crystal, system, theory, remark, result
vapor-phase conversion of NbF₅ and Al(CH₃)₂Cl into NbClF₄ and Al(CH₃)₂F by exchange of ligands, -, collision-limit rate theory on r²SCAN-D4//ωB97X-D3(BJ), "not checked against measurements; no saddle was found, and the real rate may be far lower; the pair may be trapped as a complex", log10 of the upper-bound bimolecular rate constant in cm³/(molecule·s) at 100 °C (high-pressure limit) -10.0; log10 of the upper-bound bimolecular rate constant in cm³/(molecule·s) at 200 °C (high-pressure limit) -9.8; log10 of the upper-bound bimolecular rate constant in cm³/(molecule·s) at 300 °C (high-pressure limit) -9.7; log10 of the upper-bound bimolecular rate constant in cm³/(molecule·s) at 400 °C (high-pressure limit) -9.7
gas-phase oxidative addition IrCp(CO) + HI → IrHCpI(CO), -, collision theory for hard spheres 5 Å across, "not checked against measurements; no saddle was found, and the real rate may be far lower; needs a change of spin, so may be far slower; may be far slower at low pressure", upper bound on log10(k∞/cm³ molecule⁻¹ s⁻¹) on the singlet surface at 100 °C -9.6; upper bound on log10(k∞/cm³ molecule⁻¹ s⁻¹) on the singlet surface at 200 °C -9.6; upper bound on log10(k∞/cm³ molecule⁻¹ s⁻¹) on the singlet surface at 300 °C -9.5; upper bound on log10(k∞/cm³ molecule⁻¹ s⁻¹) on the singlet surface at 400 °C -9.5
vapor-phase conversion of TaBr₅ and AlI₃ into TaBr₄I and AlBrI₂ by exchange of ligands, -, collision-limit rate theory on ωB97M-V//ωB97X-D3(BJ), "not checked against measurements; no saddle was found, and the real rate may be far lower", log10 of the upper-bound bimolecular rate constant in cm³/(molecule·s) at 100 °C (high-pressure limit) -9.9; log10 of the upper-bound bimolecular rate constant in cm³/(molecule·s) at 200 °C (high-pressure limit) -9.9; log10 of the upper-bound bimolecular rate constant in cm³/(molecule·s) at 300 °C (high-pressure limit) -9.8; log10 of the upper-bound bimolecular rate constant in cm³/(molecule·s) at 400 °C (high-pressure limit) -9.8
gas-phase oxidative addition Ru(PhEt) + H2 → RuH2(PhEt), PhEt: ethylbenzene, collision theory for hard spheres 5 Å across, "not checked against measurements; no saddle was found, and the real rate may be far lower; one step's saddle wasn't found in DFT; needs a change of spin, so may be far slower; may be far slower at low pressure", upper bound on log10(k∞/cm³ molecule⁻¹ s⁻¹) on the singlet surface at 100 °C -8.8; upper bound on log10(k∞/cm³ molecule⁻¹ s⁻¹) on the singlet surface at 200 °C -8.8; upper bound on log10(k∞/cm³ molecule⁻¹ s⁻¹) on the singlet surface at 300 °C -8.7; upper bound on log10(k∞/cm³ molecule⁻¹ s⁻¹) on the singlet surface at 400 °C -8.7
gas-phase reaction Al(CH3CH(CH3)O)(CH3)2 + B(OH)(OSiH3)2 → Al(OB(OSiH3)2)(CH3)2 + CH3CH(CH3)OH, second reactant: a molecular model of boron's hydroxyl; surface modeled: silica, collision-limit rate theory on PBE0-D3(BJ)//ωB97X-D3(BJ), "not checked against measurements; no saddle was found, and the real rate may be far lower; the pair has a much lower bound form, so the molecule may stay on the site instead; the new group bends back onto the metal, which a surface may not allow", log10 of the upper-bound bimolecular rate constant in cm³/(molecule·s) at 100 °C (high-pressure limit) -9.6; log10 of the upper-bound bimolecular rate constant in cm³/(molecule·s) at 200 °C (high-pressure limit) -9.5; log10 of the upper-bound bimolecular rate constant in cm³/(molecule·s) at 300 °C (high-pressure limit) -9.5; log10 of the upper-bound bimolecular rate constant in cm³/(molecule·s) at 400 °C (high-pressure limit) -9.5
gas-phase reaction Ni(allyl)Cp + BH₃ → NiHCp + BH₂CH₂CHCH₂, -, collision-limit rate theory on PW6B95-D3(BJ)//ωB97X-D3(BJ), "not checked against measurements; no saddle was found, and the real rate may be far lower; needs a change of spin, so may be far slower", upper bound on log10(k∞/cm³ molecule⁻¹ s⁻¹) on the triplet surface at 100 °C -16.4; upper bound on log10(k∞/cm³ molecule⁻¹ s⁻¹) on the triplet surface at 200 °C -14.2; upper bound on log10(k∞/cm³ molecule⁻¹ s⁻¹) on the triplet surface at 300 °C -12.7; upper bound on log10(k∞/cm³ molecule⁻¹ s⁻¹) on the triplet surface at 400 °C -11.7
gas-phase protolysis Nb((CH3)3CN)(N(CH3)2)3 + HCl → Nb((CH3)3CN)(N(CH3)2)2Cl + HN(CH3)2, -, collision theory for hard spheres 5 Å across, "not checked against measurements; no saddle was found, and the real rate may be far lower", log10 of the upper-bound bimolecular rate constant in cm³/(molecule·s) at 100 °C (high-pressure limit) -9.4; log10 of the upper-bound bimolecular rate constant in cm³/(molecule·s) at 200 °C (high-pressure limit) -9.4; log10 of the upper-bound bimolecular rate constant in cm³/(molecule·s) at 300 °C (high-pressure limit) -9.3; log10 of the upper-bound bimolecular rate constant in cm³/(molecule·s) at 400 °C (high-pressure limit) -9.3
the gas-phase ligand exchange RuCp2 + Al(CH3)3 → Ru(CH3)Cp + Al(CH3)2Cp, -, collision-limit rate theory on PBE0-D3(BJ)//ωB97X-D3(BJ), "not checked against measurements; no saddle was found, and the real rate may be far lower; one step's saddle wasn't found in DFT", log10 of the upper-bound bimolecular rate constant in cm³/(molecule·s) at 100 °C (high-pressure limit) -48.2; log10 of the upper-bound bimolecular rate constant in cm³/(molecule·s) at 200 °C (high-pressure limit) -39.4; log10 of the upper-bound bimolecular rate constant in cm³/(molecule·s) at 300 °C (high-pressure limit) -33.6; log10 of the upper-bound bimolecular rate constant in cm³/(molecule·s) at 400 °C (high-pressure limit) -29.6
the gas-phase oxidative addition Rh(MeCp) + HI → RhH(MeCp)I, -, collision theory for hard spheres 5 Å across, "not checked against measurements; no saddle was found, and the real rate may be far lower; needs a change of spin, so may be far slower; may be far slower at low pressure", upper bound on log10(k∞/cm³ molecule⁻¹ s⁻¹) on the singlet surface at 100 °C -9.6; upper bound on log10(k∞/cm³ molecule⁻¹ s⁻¹) on the singlet surface at 200 °C -9.5; upper bound on log10(k∞/cm³ molecule⁻¹ s⁻¹) on the singlet surface at 300 °C -9.5; upper bound on log10(k∞/cm³ molecule⁻¹ s⁻¹) on the singlet surface at 400 °C -9.5
vapor-phase conversion of TaCl₅ and AlH(CH₃)₂ into TaHCl₄ and Al(CH₃)₂Cl by exchange of ligands, -, collision theory for hard spheres 5 Å across, "not checked against measurements; no saddle was found, and the real rate may be far lower", log10 of the upper-bound bimolecular rate constant in cm³/(molecule·s) at 100 °C (high-pressure limit) -9.5; log10 of the upper-bound bimolecular rate constant in cm³/(molecule·s) at 200 °C (high-pressure limit) -9.5; log10 of the upper-bound bimolecular rate constant in cm³/(molecule·s) at 300 °C (high-pressure limit) -9.4; log10 of the upper-bound bimolecular rate constant in cm³/(molecule·s) at 400 °C (high-pressure limit) -9.4
vapor-phase conversion of SnCl₂ and Zn(C₂H₅)₂ into Sn(C₂H₅)Cl and Zn(C₂H₅)Cl by exchange of ligands, -, collision-limit rate theory on r²SCAN-D4//ωB97X-D3(BJ), "not checked against measurements; no saddle was found, and the real rate may be far lower", log10 of the upper-bound bimolecular rate constant in cm³/(molecule·s) at 100 °C (high-pressure limit) -9.7; log10 of the upper-bound bimolecular rate constant in cm³/(molecule·s) at 200 °C (high-pressure limit) -9.6; log10 of the upper-bound bimolecular rate constant in cm³/(molecule·s) at 300 °C (high-pressure limit) -9.6; log10 of the upper-bound bimolecular rate constant in cm³/(molecule·s) at 400 °C (high-pressure limit) -9.6
protolysis reaction ScCl₃(g) + HN(CH₃)₂(g) → Sc(N(CH₃)₂)Cl₂(g) + HCl(g), -, collision-limit rate theory on r²SCAN-D4//ωB97X-D3(BJ), "the same calculation in ωB97M-V missed its lab check on rates; no saddle was found, and the real rate may be far lower; the pair may be trapped as a complex", log10 of the upper-bound bimolecular rate constant in cm³/(molecule·s) at 100 °C (high-pressure limit) -21.2; log10 of the upper-bound bimolecular rate constant in cm³/(molecule·s) at 200 °C (high-pressure limit) -18.9; log10 of the upper-bound bimolecular rate constant in cm³/(molecule·s) at 300 °C (high-pressure limit) -17.3; log10 of the upper-bound bimolecular rate constant in cm³/(molecule·s) at 400 °C (high-pressure limit) -16.2